First-principles data

| Compound | Symmetry | Method | Density of states N(E) averaged over approximately E<sub>F</sub> ± 0.2 eV [states/eV per atom] | Near-E<sub>F</sub> spin polarization [%] | Largest atomic spin magnetic moment [μ_B] |
|---|---|---|---|---|---|
| RuFe<sub>2</sub>Ni | #123 | DFT (PBE) | 1.313 | -11.30 | 2.396 |